DFT results

Q: What does r2SCAN+rVV10 give for Cu$_{8}$Cd$_{3}$Sn$_{4}$NbTe$_{8}$Se$_{8}$ [Cm]?
A: The E$_{form}$ is -0.28 eV/atom.

Task: estimate the r2SCAN+rVV10 result for α-PbO.
Answer: E$_{form}$ -1.27 eV/atom
Measurements on it find a formation enthalpy of -51.5 kcal/mol, or -1.12 eV/atom (litharge, 298 K).

Task: estimate the optB86b-vdW result for beta-ZrNI.
Answer: E$_{form}$ -1.53 eV/atom

Task: estimate the r2SCAN meta-GGA result for YbPdH3 [Pm-3m].
Answer: E$_{form}$ -0.57 eV/atom

Task: estimate the r2SCAN+rVV10 result for Pt3CuAs8 [R-3].
Answer: E$_{form}$ -0.40 eV/atom

Task: estimate the r2SCAN meta-GGA result for DyMn$_{2}$Ge$_{2}$ [I4/mmm].
Answer: E$_{form}$ -0.59 eV/atom

Task: estimate the HSEsol result for CaMg7Ga16Te16Se16 [C2].
Answer: E$_{form}$ -0.76 eV/atom

Task: estimate the r2SCAN+rVV10 result for RaSr$_{3}$Zr$_{4}$O$_{12}$ [I4mm].
Answer: E$_{form}$ -3.60 eV/atom

Task: estimate the r2SCAN meta-GGA result for Mg7In5 [C2/m].
Answer: E$_{form}$ -0.09 eV/atom

Task: estimate the r2SCAN meta-GGA result for Tm$_{3}$Ru$_{2}$Cd [P4/mmm].
Answer: E$_{form}$ -0.51 eV/atom

Task: estimate the r2SCAN meta-GGA result for TaV [P63/mmc].
Answer: E$_{form}$ -0.08 eV/atom

Q: What does HSE06 hybrid DFT give for Ba17HgCr12S36 [P1]?
A: The E$_{form}$ is -1.65 eV/atom.